First-principles data

## Cd1 Mg2 Te4 Zn1 [R3m, No. 160]
HSE06 results
formation energy: -0.81 eV atom⁻¹